Q: What does HSE06@PBE give for Mg5ZnO6 [Cmmm] (at 7.5 GPa)?
A: The calculated Eg (direct) is 6.029 eV.